{"formula": "Cs2SrSn2Se2S2", "sg": "C2/m, No. 12", "xc": "DFT-r2SCAN", "remark": "doubtful: the cell and its end members may not have kept one structure", "energy of mixing from Cs2SrSn2Se4 and Cs2SrSn2S4 in the C2/m structure [meV/atom]": -2.283}